Simulation summary

Within HSE06 on r2SCAN geometries, heavily doped InGaZnO4 (R3m) in which 3.1×10²¹ niobium atoms per cm³ replace 25% of the gallium atoms (crystal with Ga and Zn in separate layers, periodic array of neutral dopants, at the undoped r2SCAN lattice, site symmetry m, no spin-orbit coupling) (remark: not checked against measurements; another form is close in energy, and other methods may prefer it; unreliable, as the coarse k-mesh may polarize the carriers falsely) is found to have a minority-spin VBM minus majority-spin VBM of 0.035 eV and an energy of the minority-spin conduction band edge relative to the majority-spin edge of 0.169 eV.